Calculated properties

LaAuTe$_{2}$ [Pbcm, No. 57]
functional: r2SCAN+rVV10
energy separation between the two highest valence bands: 0.00 eV

Ca$_{6}$As$_{2}$PS [P2$_{1}$/c, No. 14]
functional: r2SCAN+rVV10
avg. Bader charge (Ca): 1.39 e
avg. Bader charge (As): -2.22 e
avg. Bader charge (P): -2.21 e
avg. Bader charge (S): -1.69 e

Ag$_{2}$Zr(PO$_{4}$)$_{2}$ [P-3, No. 147]
functional: r2SCAN meta-GGA
principal component of the electric field gradient at the silver site: -9.63 ×10²¹ V/m²
EFG asymmetry parameter η at the Ag site: 0.00
principal component of the electric field gradient at the zirconium site: -1.74 ×10²¹ V/m²
EFG asymmetry parameter η at the Zr site: 0.00
magnitude of the Zr quadrupole coupling constant: 7.39 MHz
highest Zr NQR frequency: 2.22 MHz

VW$_{2}$Ir$_{3}$ [Pmmm, No. 47]
functional: r2SCAN meta-GGA
G: 180 GPa
Young's modulus: 458 GPa
lateral contraction ratio ν: 0.28
crystallographic density D$_{x}$: 19 g/cm3
bulk modulus of elasticity: 339 GPa
universal elastic anisotropy (A$_{U}$): 0.85

Ca2MgIr2 [C2/c]
functional: r2SCAN meta-GGA
mean atoms-in-molecules (AIM) basin volume for Ca: 14.2 Å3
mean atoms-in-molecules (AIM) basin volume for Mg: 8.0 Å3
mean atoms-in-molecules (AIM) basin volume for Ir: 36.1 Å3

Zn$_{4}$AsNCl$_{2}$ [I-4, No. 82]
functional: r2SCAN meta-GGA
energy separation between the two highest valence bands: 0.00 eV

SrMnInCl$_{5}$ [C2/c, No. 15]
functional: r2SCAN+U+rVV10
electron effective mass: 1.90 mₑ

CsYTe$_{4}$ [P4/nbm, No. 125]
functional: r2SCAN+rVV10
m*$_{DOS}$ (electrons): 2.4 mₑ
effective density of states in the conduction band at 300 K: 9.5e+19 cm⁻³
energy of the next conduction band above the lowest one: 0.18 eV
effective hole mass: 0.39 mₑ
hole density-of-states effective mass: 0.93 mₑ
effective density of states at the valence band edge at 300 K: 2.3e+19 cm⁻³

Pd$_{6}$Au$_{5}$Zn [Cmmm, No. 65]
functional: r2SCAN meta-GGA
avg. Bader charge (Pd): 0.02 e
avg. Bader charge (Au): -0.14 e
avg. Bader charge (Zn): 0.59 e

C$_{12}$H$_{7}$F$_{4}$I$_{2}$NO [P-1, No. 2]
functional: HSE06 hybrid DFT
computed lowest direct bandgap: 4.07 eV
computed E$_{gap}$ with SO coupling: 3.91 eV
computed smallest direct gap including spin–orbit coupling (SOC): 4.02 eV

Mg$_{2}$ScMoO$_{6}$ [P1, No. 1]
functional: r2SCAN+U
formation energy relative to the convex hull: 50 meV per atom
crystallographic density D$_{x}$: 4.36 g/cm3

NiN2S2 [C2/m]
functional: r2SCAN+rVV10
hole density-of-states effective mass: 3.0 mₑ
effective density of states at the valence band edge at 300 K: 1.3e+20 cm⁻³
energy separation between the two highest valence bands: 0.01 eV

Ca$_{2}$Cu$_{3}$Si [Cm, No. 8]
functional: r2SCAN meta-GGA
plasma frequency ω$_{p}$: 2.93 eV
rms Fermi velocity ⟨v_F²⟩^(1/2): 3.62 ×10⁵ m/s
ρλ: 24.0 ×10⁻¹⁶ Ω m²
minimum plasma frequency: 2.19 eV
maximum plasma energy ħω_p: 3.66 eV
product of resistivity and electron mean free path along the most favourable axis: 17.9 ×10⁻¹⁶ Ω m²

Cs$_{2}$CePu$_{2}$Se$_{6}$ [C2/m, No. 12]
functional: r2SCAN+rVV10
electron effective mass along [010]: 4.5 mₑ
electron m* (∥ a): 12 mₑ

Nb2V4Zn3C3 [C2/c]
functional: r2SCAN meta-GGA
electronic density of states at the Fermi level N(E$_{F}$): 0.41 per eV per atom

Pd$_{4}$PtCu [P2/m, No. 10]
functional: r2SCAN meta-GGA
n(Pd 4d) per atom summed over filled states: 9.3
DOS-weighted average of E − E$_{F}$ over occupied Pd 4d states: -2.65 eV
n(Pt 5d) per atom summed over filled states: 9.0
DOS-weighted average of E − E$_{F}$ over occupied Pt 5d states: -3.12 eV
n(Cu 3d) per atom summed over filled states: 9.8
DOS-weighted average of E − E$_{F}$ over occupied Cu 3d states: -1.99 eV